DFT results

(11-20) VInC2 surface (space group R3m, no. 160), film 8.5 angstroms in thickness; HSEsol; electron affinity 3.67 eV
Al6C3SeS2, slab cut parallel to the (10-10) plane, thickness ≈ 10 Å, indexed as {11-20} in the underlying hexagonal cell; PBEsol; electron affinity 3.29 eV
(10-10) wurtzite CdSe surface, film 11.2 angstroms in thickness; PBEsol; electron affinity 4.56 eV [experiment: CdSe (hexagonal, P63mc): electron affinity = 4.95 eV]
(11-20) ZrMgO3 surface (space group R3c, no. 161), film 5.3 angstroms in thickness; HSE06@PBE; electron affinity 1.81 eV